According to r2SCAN, wurtz-stannite MnCu2SiS4 has a density of 3.82 g/cm^3, an energy relative to competing phases of -9 meV/atom and an energy of cohesion of 4.15 eV atom⁻¹. Experimentally, it has a density of 3.8 g/cm³ (orthorhombic).
At the r²SCAN+U level, ReNi2Sr6O12 (space group P1) shows a density of 5.62 g/cm^3.
At the r2SCAN level, KMn2AsS (space group Cmcm) shows a density of 3.69 g/cm^3 and an energy of cohesion of 3.57 eV atom⁻¹.
At the r²SCAN+rVV10 level, Zn2Lu3P3S2 (space group R-3m) shows a density of 6.60 g/cm^3, an energy relative to competing phases of 2 meV/atom and an energy of cohesion of 4.87 eV atom⁻¹.
According to PBE, perovskite ScErO3 has a density of 7.03 g/cm^3 and an energy relative to competing phases of 43 meV/atom.
According to r²SCAN+rVV10, WOCl3 (space group P42/mnm) has a density of 4.70 g/cm^3, an energy relative to competing phases of -11 meV/atom and an energy of cohesion of 4.52 eV atom⁻¹.
According to PBE, Zn2Pt3Mn (space group P4/mmm) has a density of 14.60 g/cm^3, an energy relative to competing phases of 2 meV/atom, an energy of cohesion of 4.32 eV atom⁻¹ and a DOS at EF of 0.28 per eV per atom.
At the r2SCAN level, In2Mg2CaN4 (space group P-3m1) shows a density of 4.89 g/cm^3, an energy relative to competing phases of 17 meV/atom, an energy of cohesion of 3.87 eV atom⁻¹ and a DOS at EF of 0.01 per eV per atom.
At the r2SCAN level, ZnCo4Fe11Hf8 (space group Pmm2) shows a density of 11.23 g/cm^3, an energy relative to competing phases of 44 meV/atom, an energy of cohesion of 5.35 eV atom⁻¹ and a DOS at EF of 0.58 per eV per atom.
At the r²SCAN+U level, Mn3Na2I8 (space group R-3m) shows a density of 4.28 g/cm^3 and an energy relative to competing phases of 31 meV/atom.
According to r²SCAN+rVV10, CuCrS2 (copper chromium disulfide) (space group R3m) has a density of 4.62 g/cm^3, an energy relative to competing phases of 14 meV/atom and an energy of cohesion of 4.28 eV atom⁻¹.
According to r²SCAN+U, Fe5MgO8 (space group F-43m) has a density of 4.70 g/cm^3 and an energy relative to competing phases of 28 meV/atom.
At the r²SCAN+rVV10 level, Ni2RbCsI6 (space group P63/mmc) shows a density of 5.19 g/cm^3, an energy relative to competing phases of 40 meV/atom and an energy of cohesion of 2.88 eV atom⁻¹.
At the r2SCAN level, V4Ru3Ge (space group Im-3m) (no spin) shows a density of 8.94 g/cm^3, an energy of cohesion of 5.34 eV atom⁻¹ and a DOS at EF of 1.48 per eV per atom.
At the r²SCAN+U level, FeBaSi2O6 (space group C2/c) shows a density of 4.58 g/cm^3.
According to r²SCAN+U, FeCoLaSrO6 (space group P21/m) has a density of 6.36 g/cm^3 and an energy relative to competing phases of -5 meV/atom.